First-principles data

MnPd12Au3 (space group P4/mmm), neutral Au vacancy (site 2 of 2), 32-atom cell by r2SCAN+rVV10 → density of states N(E) averaged over approximately EF ± 0.4 eV 1.017 states/eV per atom, electron spin polarization in an energy window around EF -10.72 %, max. atomic spin moment ms 4.306 μB
TaMnPt₂ (space group P4/mmm, #123) by optB86b-vdW → max. atomic spin moment ms 2.432 μB
AlB2-type MgB2 (space group P6/mmm), (10-11) surface, 6.3 Å film by DFT-HSE06 (remark: doubtful: it includes the strain energy of another functional's geometry) → surface energy γ 2.08 J/m^2
Sr3PtSn3 (space group P-1) by optB88-vdW → density of states N(E) averaged over approximately EF ± 0.4 eV 0.442 states/eV per atom
AlPS₂Se₂ (space group P222, #16), V_Al⁰ (next to 4 S), pure-element reservoirs, 24-atom supercell by MACE-MPA-0 (machine-learned potential) (remark: doubtful: it includes the strain energy of another functional's geometry) → energy of formation 4.59 eV
MgCd₃S₂Se₂ (space group Amm2, #38), Sb_Se, 1 of 8 replaced by DFT-r2SCAN (remark: doubtful) → net spin magnetic moment per cell 0.333 μB, max. atomic spin moment ms 0.098 μB
rutile VO₂, (110)-oriented surface, 12.8 Å thick film by DFT-r2SCAN → surface energy γ 0.34 J/m^2
Sr2GeAsSb (space group P-1), (100) surface, 13.5 Å film by DFT-HSE06 → electron affinity χ 2.86 eV
RuB (space group Immm, #71), (100)-oriented surface, 5.8 Å thick film by DFT-PBEsol → work function φ 4.75 eV
NiBiF₅ (space group C2/c, #15), O_F (site 1 of 3), 1 of 20 replaced by DFT-HSE06 (remark: not the ground state) → a-axis length 9.171 Å, b 6.680 Å, cell parameter along the c axis 7.703 Å, ⟨dNN⟩ (dopant site, 2-fold coordination) 1.920 Å, change in average atomic volume -0.250 %
CuZn3Ga (space group Cmcm), (100) surface, 4.3 Å film by r2SCAN+D3(BJ)-ATM (remark: doubtful: it includes the strain energy of another functional's geometry) → surface energy γ 1.10 J/m^2
LaTiO3 (space group C2/m), (001) surface, 11.7 Å film by DFT-HSE06 → electron affinity χ 2.50 eV
Ge₂Si (space group P-3m1, #164), Al_Ge (site 1 of 4), 1 of 24 replaced by DFT-r2SCAN → calculated widest DOS gap near the Fermi level EF 0.630 eV, calculated occupied-unoccupied gap 0.000 eV
Hf₃IrAu₂Al₃ (space group P-62m, #189), (10-10)-oriented surface, 17.3 Å thick film by DFT-r2SCAN → density of states N(E) averaged over approximately EF ± 0.2 eV 0.450 states/eV per atom
CaIn₂SnTe₄ (space group P2/m, #10), Pb_In (site 2 of 2), 1 of 8 replaced by DFT-r2SCAN → a-axis length 7.753 Å, b 4.441 Å, cell parameter along the c axis 7.842 Å, ⟨dNN⟩ (dopant site, 6-fold coordination) 3.222 Å, change in average atomic volume 1.016 %
MoCo2Ni (space group I-4m2) by DFT-PBEsol → longitudinal sound velocity vl (polycrystalline) 6.629 km/s, transverse elastic wave velocity in the polycrystal 3.565 km/s, ΘD (elastic) 528.1 K
gamma2-Mn₅Al₈, Co_Mn (next to 6 Al and 6 Mn), 1 of 10 replaced by DFT-HSE06 → density of states N(E) averaged over approximately EF ± 0.4 eV 0.339 states/eV per atom, electron spin polarization in an energy window around EF -15.52 %, net spin magnetic moment per cell 33.89 μB, max. atomic spin moment ms 4.043 μB
Fe₆GaSi (space group P4/mmm, #123) by SOGGA11 → density of states N(E) averaged over approximately EF ± 0.4 eV 1.128 states/eV per atom, electron spin polarization in an energy window around EF 12.78 %, max. atomic spin moment ms 2.438 μB
CoPd₂Al₃ (space group P4/mmm, #123), (110)-oriented surface, 8.2 Å thick film by DFT-r2SCAN → density of states N(E) averaged over approximately EF ± 0.2 eV 0.309 states/eV per atom, electron spin polarization in an energy window around EF -11.47 %, max. atomic spin moment ms 1.252 μB
Heusler TiFe₂Si, (110)-oriented surface, 4.0 Å thick film by DFT (LDA) → net spin moment 0.34 μB per atom
gamma-MoC (space group P-6m2, #187), Mg_Mo, 1 of 18 replaced by r2SCAN+rVV10 → substitution energy 3.64 eV
GdTaO₄ (space group P2/c, #13), Sc_Gd, 1 of 4 replaced by DFT-PBEsol → net spin magnetic moment per cell 21 μB, max. atomic spin moment ms 6.862 μB
GaBiO₄ (space group Cmmm, #65) by r2SCAN+rVV10 → V/N 11.8 Å³ per atom
Sr2Zn3Ga4Ge (space group P-4m2), neutral O interstitial, 30-atom cell, from the pure elements by DFT-HSE06 (remark: doubtful: it includes the strain energy of another functional's geometry) → energy of formation -2.46 eV
NaC (space group Immm, #71), Ba_Na, 1 of 16 replaced by r2SCAN+D3(BJ)-ATM (remark: doubtful: the moment doesn't fit the electron count, so bands are partly filled on this k-mesh) → net spin magnetic moment per cell 0.532 μB, max. atomic spin moment ms 0.032 μB
ordered HfS₀.₂₅Se₁.₇₅ (space group Pm, #6), V_Se⁰ (site 3 of 7), simulation box of 24 atoms by rVV10 (remark: doubtful) → net spin magnetic moment per cell 0.442 μB, max. atomic spin moment ms 0.028 μB
post-perovskite MgGeO₃ (space group Cmcm, #63), Au_Mg, 1 of 6 replaced by r2SCAN+rVV10 → net spin magnetic moment per cell 1 μB, max. atomic spin moment ms 0.526 μB
CoAl₂TeO₈ (space group Cmmm, #65), (100)-oriented surface, 9.2 Å thick film by DFT-HSE06 (remark: doubtful: it includes the strain energy of another functional's geometry) → surface energy γ 1.65 J/m^2
Sc₂W₂C₃ (space group C2/m, #12), (001)-oriented surface, 10.3 Å thick film by DFT-r2SCAN → calculated Eg 0.00 eV
FrCuCl₃ (space group C2/c, #15), V_Cu⁰, pure-element reservoirs, 30-atom supercell by DFT (LDA) (remark: doubtful: it includes the strain energy of another functional's geometry) → energy of formation 2.13 eV
IrIn3 (space group Pnma), (110) surface, 8.3 Å film by DFT-r2SCAN → density of states N(E) averaged over approximately EF ± 0.2 eV 0.388 states/eV per atom
In5N4P (space group R3m), (11-20) surface, 3.6 Å film by r2SCAN+D4+SOC → electron affinity χ 4.03 eV